First-principles data

r2SCAN run on Fe₆Re₅W₂ in R3̄m, No. 166 finished: formation enthalpy = 0.10 eV per atom